Simulation summary

| crystal | space group | method | remark | result |
|---|---|---|---|---|
| BeZn3S4 | P-43m | DFT-PBEsol | - | bulk modulus B 84 GPa |
| MgPbTi2O6 | Pmm2 | DFT (LDA) | doubtful | average electron effective mass 0.93 m0 |